Computed values

formula; case; functional; remark; result
ZnSnO3 in non-crystalline form; reaction Sn-O + NH3 → Sn-NH2 + H-O of one molecule with one Sn-O bond, product, typical Sn–O bond of 2.04 Å, attacked Sn: 6 O, leaving O: 2 Sn, 1 Zn at 127°, 128° to the bond; r2SCAN+rVV10; "a learned potential made the glass; other bonds change too"; "Bader effective charge of the Sn being attacked 2.51 e; net Bader charge on the departing O -1.32 e; Bader effective charge of the N atom originating from the molecule -1.38 e; Bader charge on the transferred H atom 0.66 e"
SnO2 in non-crystalline form; reaction Sn-O + H2O → Sn-OH + H-O of one molecule with one Sn-O bond, precursor complex for attack at the Sn of one SnO6 unit, on a typical 2.05 Å bond whose leaving O is shared by 3 Sn at 102° and 130° to it; r2SCAN+rVV10; "a learned potential made the glass; other bonds change too"; "Bader effective charge of the Sn being attacked 2.53 e; net Bader charge on the departing O -1.29 e; Bader effective charge of the O atom originating from the molecule -1.35 e; Bader charge on the transferred H atom 0.67 e"